| Compound | System | Functional | Remark | Quadrupole coupling constant of ⁶⁷Zn [MHz] | N↑ − N↓ in the atom's Voronoi cell [electrons] |
|---|---|---|---|---|---|
| zincite (zinc oxide) | C-for-O substitution, charge +1, spin 3/2, about C3v symmetry, nucleus: Zn with 4 O at 1.96 to 1.98 Å, 3.8 Å from the atom with the most spin, mean of 3 alike | DD-PBE0 on HSE06 geometries | this charge is never the stable one | -2.69 | -0.001 |